Relaxed structures from a DFT study of a regular Hf-O bond near the interface of orthorhombic HfO2(100) on amorphous SiO2

They can include metastable forms and reference structures, such as a clean host or a free molecule. Learned potentials proposed many of the starting structures, and made any amorphous part.

A reaction's end (H2Hf50O175Si37), relaxed in r2SCAN:
264
Lattice="11.2608 0 0 0.0512 11.2991 0 0 0 25.829" pbc="T T T"
O 9.611 7.977 0.011
O 11.141 10.223 0.022
O 6.684 1.063 0.107
O 2.845 6.019 0.176
O 4.902 7.634 0.219
O 9.247 1.879 0.264
O 0.302 6.756 0.338
O 7.203 8.838 0.277
O 4.841 4.141 0.406
O 2.424 10.922 0.397
Hf 2.382 1.835 0.942
Hf 9.043 4.1 0.929
Hf 1.06 4.943 0.94
Hf 3.518 9.302 1.112
Hf 11.223 8.577 1.185
Hf 6.781 10.69 1.247
Hf 5.853 2.776 1.328
Hf 4.592 5.865 1.291
Hf 10.397 0.605 1.424
Hf 8.169 7.373 1.407
O 8.732 10.686 1.737
O 4.203 1.58 1.776
O 10.834 3.665 1.818
O 6.526 6.177 1.873
O 1.82 8.411 1.896
O 0.923 1.077 2.444
O 7.643 3.306 2.395
O 1.988 3.385 2.411
O 5.301 10.036 2.398
O 8.832 5.57 2.559
O 4.122 7.864 2.647
O 9.871 7.887 2.554
O 6.444 1.003 2.698
O 3.193 5.551 2.662
O 10.967 10.181 2.667
O 0.693 6.077 2.946
O 5.265 3.967 3.021
O 7.459 8.599 3.005
O 2.995 10.649 3.015
O 9.733 1.602 3.103
Hf 4.58 0.498 3.597
Hf 0.232 2.825 3.596
Hf 7.004 5.076 3.63
Hf 2.384 7.277 3.609
Hf 9.213 9.641 3.709
Hf 7.889 1.79 4.004
Hf 3.389 4.036 4.002
Hf 10.233 6.259 4.005
Hf 5.607 8.535 3.96
Hf 1.235 10.818 3.97
O 3.435 1.935 4.434
O 10.251 4.192 4.503
O 5.761 6.463 4.475
O 1.214 8.726 4.499
O 8.024 11.031 4.509
O 0.466 1.267 5.009
O 7.229 3.534 5.046
O 9.491 8.057 5.048
O 5.005 10.29 5.004
O 2.698 5.783 5.109
O 1.624 3.521 5.179
O 8.394 5.785 5.191
O 3.888 8.023 5.239
O 10.643 10.315 5.245
O 6.103 1.27 5.271
O 4.606 4.214 5.717
O 0.124 6.487 5.72
O 6.875 8.756 5.686
O 2.408 11.014 5.716
O 9.076 1.988 5.753
Hf 2.25 1.776 6.247
Hf 9.025 4.048 6.274
Hf 4.515 6.296 6.259
Hf 0.039 8.581 6.258
Hf 6.78 10.827 6.261
Hf 10.281 0.597 6.597
Hf 5.791 2.831 6.641
Hf 1.31 5.09 6.629
Hf 8.056 7.374 6.584
Hf 3.584 9.607 6.597
O 4.073 1.684 7.139
O 10.848 3.923 7.141
O 6.357 6.173 7.113
O 1.868 8.465 7.126
O 8.61 10.722 7.13
O 0.793 1.107 7.585
O 9.838 7.901 7.635
O 5.345 10.154 7.611
O 7.572 3.387 7.723
O 3.098 5.605 7.671
O 1.941 3.341 7.84
O 8.71 5.633 7.809
O 4.214 7.893 7.837
O 10.983 10.153 7.823
O 6.447 1.11 7.904
O 0.72 6.198 8.339
O 7.47 8.48 8.33
O 9.681 1.67 8.4
O 5.2 3.904 8.408
O 3.013 10.722 8.372
Hf 4.659 0.602 8.924
Hf 0.152 2.813 8.896
Hf 6.873 5.157 8.886
Hf 2.447 7.371 8.876
Hf 9.169 9.671 8.854
Hf 10.135 6.361 9.172
Hf 5.638 8.608 9.242
Hf 1.189 10.785 9.194
Hf 7.844 1.856 9.309
Hf 3.339 4.029 9.262
O 5.613 6.505 9.681
O 1.184 8.72 9.681
O 10.182 4.266 9.774
O 8.095 11.14 9.845
O 3.443 1.962 9.861
O 0.596 1.212 10.118
O 2.66 5.792 10.238
O 9.516 8.099 10.224
O 5.108 10.356 10.181
O 8.322 5.906 10.366
O 10.616 10.321 10.371
O 6.04 1.374 10.544
O 1.49 3.529 10.473
O 7.162 3.655 10.486
O 3.817 8.13 10.519
O 6.887 8.809 10.945
O 4.483 4.234 11.021
O 11.212 6.446 11.022
O 9.061 2.119 11.053
O 2.327 10.892 11.184
Hf 8.987 4.189 11.399
Hf 4.381 6.354 11.428
Hf 0.073 8.567 11.431
Hf 2.169 1.703 11.513
Hf 6.697 10.837 11.547
Hf 9.941 0.372 11.748
Hf 8.168 7.487 11.824
Hf 1.201 5.122 11.908
Hf 5.66 2.938 12.002
O 6.292 6.242 12.182
O 1.761 8.24 12.311
Hf 3.311 9.454 12.275
O 8.439 10.741 12.428
O 10.719 3.866 12.528
O 0.4 1.41 12.606
O 3.919 1.385 12.657
O 2.933 5.87 12.806
O 8.657 5.672 12.938
O 9.849 8.066 12.905
O 10.956 10.229 12.941
O 2.135 3.338 12.959
O 5.139 10.427 12.996
O 6.379 1.259 13.13
O 4.591 7.73 13.151
Si 10.957 2.573 13.466
O 7.422 3.679 13.472
O 7.257 8.184 13.524
O 9.474 1.798 13.648
O 4.709 3.611 13.647
Si 6.047 7.162 13.563
Si 4.975 0.611 13.675
O 0.727 5.83 13.774
H 7.47 2.829 13.945
Si 10.298 9.194 14.009
Si 3.192 3.554 14.215
Si 7.812 5.175 14.232
O 2.703 9.885 14.156
Si 2.209 6.117 14.312
H 9.263 1.454 14.531
O 6.474 6.002 14.675
O 0.252 2.816 14.93
O 0.306 8.7 14.864
O 2.847 4.867 15.11
O 9.167 9.579 15.108
O 2.527 7.434 15.168
Si 1.891 8.928 15.161
O 4.864 0.748 15.299
O 2.944 2.357 15.31
O 8.762 5.025 15.516
O 0.514 0.349 15.992
Si 0.054 1.871 16.216
Si 4.16 1.897 16.254
O 9.683 1.764 16.451
O 5.123 3.202 16.486
O 9.563 7.375 16.496
Si 9.217 8.962 16.621
O 1.834 9.513 16.699
Si 9.484 5.791 16.77
O 10.875 5.017 17.076
Si 0.625 10.486 17.146
O 7.563 3.073 17.23
O 0.744 2.661 17.431
O 7.785 9.157 17.401
O 10.439 9.744 17.368
Si 8.799 2.197 17.749
Si 6.105 3.578 17.71
O 3.712 1.452 17.764
Si 11.152 3.829 18.16
O 6.176 5.142 18.151
O 8.707 5.567 18.154
O 0.869 0.012 18.51
O 8.217 0.897 18.493
O 9.787 3.087 18.678
Si 7.076 8.923 18.867
O 5.635 2.706 18.988
Si 7.391 5.82 19.023
O 5.46 9.035 19.142
Si 4.271 1.867 19.252
O 7.35 7.398 19.282
O 0.724 4.334 19.407
O 1.329 6.905 19.707
Si 8.455 0.126 19.895
O 7.764 9.996 19.866
Si 0.35 10.934 19.973
O 4.655 0.532 20.056
O 0.549 9.351 20.064
O 10.063 11.243 20.127
O 3.337 2.711 20.302
Si 1.212 5.456 20.418
O 3.091 8.773 20.421
O 7.521 5.108 20.457
Si 1.568 8.246 20.586
Si 4.703 8.797 20.58
O 2.674 5.125 20.979
O 1.037 0.467 21.12
O 7.94 1.052 21.093
O 5.132 4.362 21.157
O 5.184 7.439 21.325
Si 3.622 3.907 21.399
Si 4.697 0.201 21.647
Si 6.607 4.657 21.708
O 0.191 5.543 21.671
O 5.128 9.941 21.651
O 1.086 7.956 22.112
O 7.256 3.32 22.311
O 3.292 0.431 22.354
O 5.746 1.131 22.445
Si 7.245 1.718 22.359
Si 1.724 0.672 22.549
O 6.471 5.797 22.85
Si 0.442 6.641 22.838
Si 5.43 7.04 22.88
O 3.45 3.637 22.997
O 1.43 2.154 23.128
O 4.044 6.706 23.625
O 1.248 10.893 23.647
O 8.075 1.37 23.714
O 10.331 6.786 23.669
O 6.13 8.246 23.727
O 1.586 6.206 23.872
Si 2.555 2.853 24.109
Si 2.796 6.964 24.661
O 3.332 1.734 24.955
Si 7.885 1.899 25.212
O 2.611 8.489 25.159
Si 5.829 8.68 25.237
Si 1.131 11.066 25.233
Si 10.113 6.43 25.252
O 1.883 3.582 25.456
O 10.609 4.775 25.484
O 7.396 3.401 25.574
O 5.156 10.102 25.624
O 0.57 1.237 25.745
O 8.568 5.88 25.793

A reaction's end (H2Hf50O175Si37), relaxed in r2SCAN:
264
Lattice="11.2608 0 0 0.0512 11.2991 0 0 0 25.829" pbc="T T T"
O 9.627 7.989 0.007
O 11.147 10.234 0.026
O 6.693 1.081 0.113
O 2.859 6.024 0.178
O 4.917 7.643 0.219
O 9.258 1.905 0.282
O 0.32 6.77 0.333
O 7.219 8.849 0.27
O 4.85 4.153 0.404
O 2.433 10.926 0.387
Hf 2.39 1.847 0.942
Hf 9.058 4.119 0.937
Hf 1.073 4.958 0.945
Hf 3.531 9.305 1.094
Hf 11.236 8.589 1.186
Hf 6.791 10.701 1.241
Hf 5.864 2.795 1.332
Hf 4.605 5.875 1.295
Hf 10.409 0.619 1.427
Hf 8.183 7.388 1.404
O 8.741 10.705 1.735
O 4.212 1.599 1.774
O 10.849 3.684 1.826
O 6.543 6.19 1.868
O 1.835 8.426 1.89
O 0.935 1.093 2.442
O 7.655 3.324 2.398
O 2.001 3.4 2.418
O 5.308 10.053 2.388
O 8.847 5.588 2.564
O 4.135 7.881 2.642
O 9.881 7.904 2.553
O 6.454 1.019 2.697
O 3.203 5.569 2.665
O 10.979 10.197 2.667
O 0.706 6.1 2.946
O 5.275 3.994 3.018
O 7.469 8.621 2.998
O 3.006 10.67 3.015
O 9.749 1.62 3.106
Hf 4.587 0.517 3.593
Hf 0.248 2.843 3.6
Hf 7.018 5.099 3.632
Hf 2.399 7.298 3.61
Hf 9.224 9.661 3.706
Hf 7.902 1.811 3.999
Hf 3.402 4.057 4.008
Hf 10.251 6.279 4.008
Hf 5.618 8.556 3.955
Hf 1.247 10.836 3.969
O 3.452 1.956 4.439
O 10.275 4.213 4.506
O 5.777 6.489 4.469
O 1.223 8.744 4.497
O 8.038 11.053 4.504
O 0.482 1.286 5.008
O 7.247 3.555 5.038
O 9.507 8.078 5.045
O 5.019 10.313 5.001
O 2.71 5.805 5.113
O 1.644 3.538 5.201
O 8.413 5.805 5.192
O 3.901 8.046 5.235
O 10.656 10.338 5.245
O 6.118 1.294 5.27
O 4.625 4.243 5.713
O 0.139 6.504 5.729
O 6.892 8.783 5.681
O 2.424 11.039 5.713
O 9.094 2.013 5.751
Hf 2.265 1.794 6.256
Hf 9.048 4.07 6.273
Hf 4.53 6.318 6.261
Hf 0.044 8.601 6.258
Hf 6.799 10.854 6.254
Hf 10.296 0.626 6.593
Hf 5.815 2.862 6.635
Hf 1.331 5.11 6.646
Hf 8.067 7.399 6.582
Hf 3.602 9.635 6.593
O 6.377 6.195 7.098
O 1.88 8.501 7.123
O 8.623 10.76 7.122
O 4.085 1.72 7.15
O 10.869 3.94 7.154
O 0.805 1.131 7.582
O 9.847 7.924 7.634
O 5.363 10.188 7.613
O 7.592 3.413 7.695
O 3.12 5.63 7.679
O 8.731 5.654 7.814
O 4.226 7.925 7.829
O 10.974 10.177 7.819
O 6.464 1.152 7.897
O 1.961 3.369 7.895
O 0.737 6.222 8.349
O 7.482 8.504 8.325
O 9.712 1.706 8.421
O 5.222 3.923 8.405
O 3.025 10.763 8.36
Hf 4.694 0.629 8.908
Hf 0.166 2.861 8.928
Hf 6.91 5.178 8.883
Hf 2.459 7.402 8.864
Hf 9.161 9.717 8.866
Hf 10.139 6.4 9.174
Hf 5.652 8.636 9.239
Hf 1.183 10.807 9.152
Hf 7.871 1.879 9.307
Hf 3.39 4.03 9.305
O 5.637 6.533 9.654
O 1.171 8.748 9.65
O 10.246 4.305 9.819
O 8.029 11.149 9.793
O 3.481 1.951 9.907
O 0.637 1.242 10.108
O 2.699 5.813 10.233
O 9.535 8.156 10.227
O 5.086 10.393 10.189
O 7.252 3.679 10.389
O 8.363 5.939 10.383
O 10.606 10.412 10.394
O 3.832 8.146 10.506
O 6.078 1.436 10.569
O 1.581 3.544 10.583
O 6.865 8.819 10.937
O 4.597 4.26 11.032
O 11.242 6.547 10.998
O 9.052 2.118 11.124
O 2.265 10.827 11.13
Hf 4.439 6.367 11.407
Hf 0.093 8.659 11.419
Hf 2.2 1.575 11.479
Hf 8.995 4.223 11.476
Hf 6.674 10.85 11.536
Hf 1.221 5.262 11.821
Hf 8.197 7.537 11.836
Hf 9.949 0.421 11.857
Hf 5.872 3.022 12.047
O 6.35 6.301 12.141
O 1.783 8.209 12.283
Hf 3.33 9.444 12.267
O 8.434 10.673 12.352
O 10.82 3.938 12.497
O 0.388 1.459 12.66
O 3.003 5.796 12.798
O 3.629 1.123 12.852
O 9.893 8.114 12.889
O 8.76 5.763 12.952
O 11 10.265 12.99
O 5.163 10.354 13.011
O 6.249 1.219 13.107
O 4.603 7.71 13.135
O 1.966 3.299 13.19
O 7.442 3.771 13.182
Si 0.354 2.878 13.41
O 7.273 8.202 13.549
O 4.621 3.449 13.597
Si 6.074 7.167 13.553
Si 4.879 0.522 13.71
H 8.097 1.418 13.668
O 9.065 1.459 13.789
O 0.801 5.82 13.762
Si 10.341 9.197 14.028
Si 7.798 5.112 14.112
O 2.719 9.851 14.146
Si 3.212 3.508 14.338
Si 2.285 6.099 14.293
O 6.46 5.952 14.603
H 9.189 1.274 14.736
O 11.258 2.767 14.936
O 0.34 8.657 14.866
O 2.907 4.867 15.148
O 9.204 9.579 15.121
O 2.585 7.413 15.159
Si 1.922 8.896 15.161
O 4.823 0.679 15.34
O 2.894 2.327 15.415
O 8.7 4.956 15.449
O 0.482 0.303 15.98
Si 11.213 1.8 16.219
Si 4.138 1.816 16.31
O 9.525 7.325 16.432
O 9.609 1.62 16.522
O 5.078 3.145 16.495
Si 9.229 8.915 16.616
Si 9.417 5.734 16.689
O 1.866 9.495 16.69
O 10.812 4.967 17.021
Si 0.636 10.441 17.139
O 7.523 3.043 17.233
O 0.667 2.62 17.403
O 7.806 9.133 17.41
O 10.472 9.661 17.375
Si 6.069 3.556 17.703
O 3.71 1.378 17.82
Si 8.731 2.154 17.785
Si 11.091 3.806 18.13
O 6.124 5.125 18.124
O 8.652 5.537 18.087
O 0.946 11.272 18.497
O 8.108 0.893 18.562
O 9.736 3.064 18.675
Si 7.09 8.894 18.875
O 5.609 2.706 18.999
Si 7.358 5.787 18.984
O 5.476 9.042 19.158
Si 4.276 1.837 19.293
O 7.326 7.359 19.269
O 0.673 4.342 19.361
O 1.31 6.904 19.692
Si 8.445 0.088 19.922
O 7.807 9.932 19.89
Si 0.357 10.931 19.962
O 4.706 0.525 20.105
O 0.541 9.35 20.096
O 10.071 11.268 20.061
O 3.322 2.672 20.328
O 7.499 5.06 20.413
Si 1.184 5.445 20.385
O 3.094 8.757 20.399
Si 1.569 8.236 20.581
Si 4.704 8.786 20.584
O 2.649 5.097 20.931
O 1.031 0.474 21.111
O 7.951 0.959 21.164
O 5.108 4.356 21.151
O 5.184 7.424 21.322
Si 3.599 3.897 21.394
Si 4.703 0.179 21.693
Si 6.596 4.628 21.679
O 0.189 5.531 21.661
O 5.107 9.913 21.682
O 1.114 7.933 22.11
O 7.237 3.284 22.274
O 3.284 0.428 22.361
Si 7.247 1.686 22.389
Si 1.715 0.676 22.544
O 5.754 1.087 22.514
O 6.487 5.774 22.82
Si 0.458 6.623 22.832
Si 5.447 7.019 22.874
O 3.429 3.654 22.995
O 1.422 2.157 23.127
O 4.065 6.687 23.627
O 1.236 10.898 23.643
O 8.102 1.39 23.738
O 10.35 6.785 23.665
O 6.154 8.219 23.726
O 1.602 6.187 23.868
Si 2.545 2.86 24.109
Si 2.81 6.955 24.654
O 3.329 1.743 24.95
O 2.63 8.484 25.143
Si 7.898 1.92 25.23
Si 5.847 8.679 25.228
Si 1.135 11.075 25.23
Si 10.129 6.441 25.251
O 1.885 3.588 25.462
O 10.623 4.788 25.49
O 7.406 3.422 25.583
O 5.174 10.105 25.605
O 0.577 1.246 25.745
O 8.583 5.894 25.792

A reaction's end (H2Hf50O175Si37), relaxed in r2SCAN:
264
Lattice="11.2608 0 0 0.0512 11.2991 0 0 0 25.829" pbc="T T T"
O 11.153 10.199 0.005
O 6.697 1.053 0.114
O 2.856 6.009 0.114
O 4.919 7.634 0.199
O 9.263 1.881 0.286
O 0.331 6.744 0.292
O 7.223 8.829 0.266
O 4.841 4.12 0.391
O 2.433 10.906 0.393
Hf 2.388 1.811 0.947
Hf 9.069 4.086 0.921
Hf 1.081 4.945 0.948
Hf 3.533 9.288 1.096
Hf 4.595 5.857 1.25
Hf 11.24 8.551 1.16
Hf 6.795 10.674 1.242
Hf 5.858 2.764 1.318
Hf 10.416 0.579 1.41
Hf 8.181 7.348 1.377
O 8.748 10.67 1.725
O 4.212 1.563 1.777
O 10.862 3.657 1.814
O 6.536 6.146 1.839
O 1.838 8.389 1.876
O 0.938 1.046 2.432
O 2.003 3.347 2.433
O 7.657 3.283 2.378
O 5.316 10.013 2.392
O 8.846 5.549 2.54
O 9.884 7.862 2.524
O 3.184 5.519 2.608
O 4.139 7.832 2.622
O 10.987 10.153 2.647
O 6.454 0.98 2.69
O 0.706 6.068 2.914
O 5.274 3.947 3.007
O 7.473 8.575 2.978
O 3.015 10.626 3.005
O 9.758 1.584 3.084
Hf 4.597 0.475 3.59
Hf 0.25 2.796 3.588
Hf 7.018 5.05 3.603
Hf 2.404 7.256 3.586
Hf 9.229 9.614 3.68
Hf 5.623 8.511 3.937
Hf 7.91 1.768 3.975
Hf 3.406 4.011 3.978
Hf 10.252 6.234 3.982
Hf 1.253 10.788 3.954
O 3.472 1.912 4.447
O 5.778 6.443 4.445
O 10.286 4.175 4.481
O 1.236 8.7 4.477
O 8.046 11.006 4.491
O 0.497 1.235 4.993
O 7.247 3.502 5.002
O 9.512 8.023 5.012
O 5.023 10.267 5.003
O 2.724 5.753 5.074
O 1.656 3.486 5.193
O 8.417 5.746 5.162
O 3.901 8.004 5.215
O 10.659 10.281 5.215
O 6.122 1.238 5.263
O 6.899 8.738 5.643
O 9.115 1.966 5.701
O 4.627 4.189 5.695
O 0.164 6.459 5.692
O 2.439 10.99 5.704
Hf 9.046 4.01 6.24
Hf 4.535 6.27 6.229
Hf 0.053 8.549 6.23
Hf 6.811 10.801 6.235
Hf 2.286 1.745 6.254
Hf 8.071 7.342 6.539
Hf 10.316 0.576 6.559
Hf 5.802 2.802 6.616
Hf 1.342 5.06 6.613
Hf 3.62 9.592 6.583
O 10.881 3.92 7.118
O 6.371 6.141 7.066
O 1.891 8.48 7.113
O 8.625 10.728 7.121
O 4.09 1.658 7.19
O 0.832 1.053 7.555
O 7.577 3.356 7.627
O 9.855 7.849 7.579
O 5.384 10.139 7.633
O 3.129 5.581 7.656
O 8.712 5.599 7.791
O 4.253 7.872 7.8
O 10.968 10.11 7.781
O 6.487 1.071 7.895
O 1.959 3.316 7.896
O 7.482 8.465 8.228
O 9.735 1.701 8.297
O 0.761 6.189 8.314
O 5.206 3.887 8.377
O 3.069 10.694 8.385
Hf 6.891 5.119 8.836
Hf 2.487 7.36 8.835
Hf 9.148 9.639 8.829
Hf 0.133 2.826 8.9
Hf 4.746 0.552 8.954
Hf 10.17 6.309 9.109
Hf 1.197 10.723 9.104
Hf 5.669 8.616 9.215
Hf 7.919 1.822 9.263
Hf 3.383 3.999 9.293
O 1.195 8.668 9.649
O 10.257 4.301 9.737
O 5.702 6.529 9.675
O 8.327 11.174 9.9
O 3.572 1.931 10.007
O 0.604 1.167 10.057
O 2.702 5.781 10.219
O 9.549 8.046 10.161
O 7.249 3.59 10.262
O 5.149 10.329 10.277
O 10.668 10.263 10.324
O 8.339 5.861 10.38
O 6.163 1.299 10.517
O 3.839 8.11 10.474
O 1.581 3.497 10.568
O 7.116 8.869 10.708
O 9.275 2.176 10.905
O 4.641 4.308 10.99
O 11.213 6.479 10.984
O 2.236 10.806 11.082
Hf 2.131 1.54 11.449
Hf 4.447 6.365 11.408
Hf 0.06 8.564 11.391
Hf 8.968 4.171 11.456
Hf 9.946 0.393 11.588
Hf 8.191 7.456 11.696
Hf 5.805 2.83 11.839
Hf 1.242 5.249 11.804
Hf 6.678 10.642 11.823
O 6.322 6.551 12.228
O 1.738 8.148 12.275
Hf 3.232 9.441 12.275
O 10.805 3.993 12.425
O 8.397 11.208 12.541
O 0.263 1.478 12.602
O 7.596 3.199 12.702
O 3.018 5.829 12.787
O 9.762 8.036 12.863
O 10.835 10.193 12.901
O 3.375 1.097 12.963
O 8.511 5.656 13.034
O 5.982 1.185 13.077
O 4.493 7.848 13.123
O 7.083 8.813 13.126
O 4.976 10.356 13.108
O 1.914 3.322 13.184
Si 0.297 2.907 13.341
O 4.618 3.453 13.543
Si 6.049 7.639 13.48
H 7.523 3.352 13.683
O 0.807 5.825 13.734
Si 4.667 0.537 13.768
Si 10.218 9.146 13.993
O 2.546 9.88 14.114
Si 3.207 3.544 14.296
Si 2.278 6.144 14.278
Si 7.831 5.665 14.526
O 6.669 6.821 14.745
O 11.038 2.868 14.819
H 6.12 4.17 14.751
O 0.227 8.623 14.822
O 7.079 4.257 14.886
O 2.955 4.924 15.104
O 9.08 9.395 15.124
O 2.503 7.462 15.169
Si 1.788 8.924 15.153
O 4.693 0.696 15.4
O 2.879 2.435 15.437
O 9.024 5.793 15.575
O 0.55 0.51 15.896
Si 11.132 1.948 16.136
Si 4.087 1.888 16.357
O 5.106 3.164 16.543
O 9.589 1.716 16.551
Si 9.215 9.139 16.738
O 1.706 9.584 16.655
Si 9.632 6.096 17.029
O 9.816 7.686 17.118
Si 0.608 10.689 17.086
O 0.671 2.797 17.245
O 10.96 5.212 17.274
O 10.341 10.158 17.293
O 7.564 3.126 17.393
O 7.738 9.306 17.438
Si 6.083 3.596 17.77
O 3.642 1.476 17.867
Si 8.792 2.224 17.857
Si 11.185 3.878 18.182
O 6.132 5.175 18.172
O 8.69 5.586 18.216
O 0.895 0.168 18.471
O 8.203 0.939 18.62
O 9.838 3.124 18.721
Si 7.059 8.984 18.9
Si 7.352 5.855 19.04
O 5.577 2.751 19.052
O 7.311 7.44 19.244
O 5.447 9.104 19.18
Si 4.24 1.889 19.339
O 0.85 4.238 19.427
O 1.349 6.867 19.662
O 0.648 9.37 19.854
O 7.789 9.99 19.94
Si 0.412 10.955 19.912
Si 8.506 0.11 19.965
O 4.665 0.549 20.112
O 10.121 11.204 20.139
O 3.31 2.71 20.403
Si 1.256 5.429 20.404
O 7.484 5.152 20.479
Si 1.556 8.236 20.508
O 3.1 8.723 20.461
Si 4.707 8.803 20.612
O 2.715 5.165 21.014
O 1.117 0.409 21.102
O 8.037 1.016 21.191
O 5.141 4.335 21.235
O 5.242 7.443 21.319
Si 3.62 3.926 21.466
O 0.201 5.53 21.63
Si 4.722 0.205 21.698
Si 6.623 4.654 21.744
O 5.114 9.937 21.7
O 0.95 8.003 22.003
O 7.306 3.32 22.317
O 3.329 0.453 22.417
Si 7.291 1.718 22.397
Si 1.749 0.657 22.549
O 5.793 1.128 22.477
Si 0.411 6.665 22.773
O 6.494 5.793 22.888
Si 5.465 7.045 22.877
O 1.431 2.137 23.127
O 3.423 3.676 23.059
O 4.065 6.731 23.601
O 10.315 6.753 23.634
O 1.26 10.873 23.637
O 8.117 1.369 23.749
O 6.164 8.254 23.719
O 1.593 6.289 23.787
Si 2.539 2.838 24.129
Si 2.802 6.981 24.619
O 3.329 1.718 24.962
O 2.63 8.5 25.143
Si 7.902 1.894 25.236
Si 10.129 6.407 25.223
Si 5.85 8.681 25.224
Si 1.145 11.044 25.221
O 1.876 3.557 25.482
O 10.631 4.761 25.478
O 7.405 3.395 25.578
O 5.178 10.101 25.618
O 0.577 1.213 25.735
O 8.584 5.857 25.77
O 9.626 7.953 25.815
